With r²SCAN, we obtain for Al₇Ru₉ (space group Pm3̄m) an incompressibility of 230 GPa.

With r²SCAN, we obtain for GdLu3O6 (space group Ia-3) an incompressibility of 159 GPa.

Calculations on ZrFe4P2 (space group P42/mnm) with r²SCAN yield an incompressibility of 165 GPa.

With r²SCAN, we obtain for LiHF₂ (space group R3̄m) an incompressibility of 56 GPa.

Calculations on W18TcS35 (space group P3m1) with r²SCAN+rVV10 yield an incompressibility of 63 GPa.

Calculations on PaRbO₃ (space group Pm3̄m) with r²SCAN yield an incompressibility of 143 GPa.

With r²SCAN, we obtain for BaRa₂K₂O₄ (space group Cm) an incompressibility of 36 GPa.

With r²SCAN+rVV10, we obtain for Na2MgCl4 (space group Fd-3m) an incompressibility of 30 GPa.